Task: estimate the r²SCAN result for monoclinic TbInSiO$_{5}$ [C2/c].
Answer: density 6.15 g cm⁻³ and formation energy with respect to competing phases 6 meV per atom

Task: estimate the r2SCAN+rVV10 result for HfC2O5 [P-1].
Answer: density 4.79 g cm⁻³, formation energy with respect to competing phases 103 meV per atom, cohesive energy (E$_{coh}$) 6.67 eV per atom and density of states at the Fermi energy 0.01 per eV per atom

Q: What does r²SCAN give for tetragonal NiPt$_{5}$In$_{2}$ [I4/mmm]?
A: The density is 16.67 g cm⁻³, the formation energy with respect to competing phases is 27 meV per atom, the cohesive energy (E$_{coh}$) is 5.12 eV per atom and the density of states at the Fermi energy is 0.61 per eV per atom.

Task: estimate the r²SCAN result for monoclinic Na$_{2}$CoFeO$_{6}$ [C2/m].
Answer: density 4.37 g cm⁻³, formation energy with respect to competing phases 106 meV per atom, cohesive energy (E$_{coh}$) 4.16 eV per atom and density of states at the Fermi energy 0.13 per eV per atom

Q: What does r2SCAN+rVV10 give for monoclinic MgRu$_{2}$Te$_{5}$ [P2$_{1}$/c]?
A: The density is 7.33 g cm⁻³, the formation energy with respect to competing phases is 61 meV per atom and the cohesive energy (E$_{coh}$) is 3.97 eV per atom.

Task: estimate the r2SCAN+rVV10 result for trigonal Hf$_{2}$SnO$_{6}$ [P$\bar{3}$m1].
Answer: density 8.65 g cm⁻³, formation energy with respect to competing phases 263 meV per atom and cohesive energy (E$_{coh}$) 6.73 eV per atom

Task: estimate the r²SCAN result for tetragonal GdScV$_{2}$Ge$_{2}$ [I4mm].
Answer: density 6.41 g cm⁻³, formation energy with respect to competing phases 50 meV per atom, cohesive energy (E$_{coh}$) 4.83 eV per atom and density of states at the Fermi energy 0.35 per eV per atom

Q: What does r2SCAN+U give for Cu3MgSi4O12 [P21]?
A: The density is 4.01 g cm⁻³ and the formation energy with respect to competing phases is 31 meV per atom.